FeCuNi$_{3}$ (space group Imm2) by DFT-HSE06 -> density of states within about 0.2 eV of the Fermi level 0.333 states/eV per atom, spin polarisation near the Fermi level -40.90 %, largest spin moment on one atom 3.304 μB